Ge3Si3N8 (R-3m), Sb_{Ge} defect (6-fold site), 1 out of 6 by SCAN => calculated widest gap near the Fermi level 2.385 eV, calculated gap between filled and empty levels 0.000 eV
CoNiAlAs (Pmc21), (010) facet, 17.1-Å-thick slab by LDA => surface energy 2.4 J/m²
MgTaN2 (P4/mmm), (110) facet, 10.9-Å-thick slab by LDA => density of states within about 0.2 eV of the Fermi level 0.176 states/eV per atom
MgCd2ZnTe4 (Cm), (010) facet, 4.6-Å-thick slab by PBE0@PBE => calculated smallest direct gap 3.624 eV
TiO2 (P6222), (11-20) facet, 9.5-Å-thick slab by PBEsol => electron affinity 4.2 eV; vs observed: TiO2 (phase not stated): electron affinity = 4.1 eV
AuAlV2O7 (C2), Mo_{V} defect, 1 out of 6 by revPBE (remark: doubtful: it includes the strain energy of another functional's geometry) => substitution energy 2.3 eV
RuIr3Ni2Si3 (P3m1) by LAK => density of states within about 0.4 eV of the Fermi level 0.640 states/eV per atom
WMoN2 (P63/mmc) by optB86b-vdW => density of states within about 0.4 eV of the Fermi level 0.424 states/eV per atom
Ga4PAs3 (Cm), (010) facet, 4.0-Å-thick slab by PBE => surface energy 0.5 J/m²
TiNb (Cmmm) by r2SCAN => density of states within about 0.4 eV of the Fermi level 1.599 states/eV per atom
ThAgPO, (100)-oriented film, around 8 Å in thickness, indices relative to the ordered structure's axes, outermost Th exchanged for Zr by HSE06 => electron affinity 3.5 eV
Al5SbPAs3 (Cm) by r2SCAN => hole mass (harmonic mean over directions) 0.364 m_e
Hg2Zn3S4Se (Imm2) by PET-MAD-S 1.6 (machine-learned potential) => lowest optical phonon at the zone centre (negative if imaginary) 16.98 cm⁻¹
Cd2HgSeTe2 (P3m1), Cd_{Hg}[0] defect, 24-site supercell, all Δμ = 0 relative to the elemental phases by PBE => formation energy -0.6 eV
Bi3SbTe6 (Pm) by PET-OMat-S+D3(BJ) (machine-learned potential) => formation energy -0.2 eV per atom
Ag3LiCd2 (P-3m1) by PBE+D3(BJ) => density of states within about 0.4 eV of the Fermi level 0.282 states/eV per atom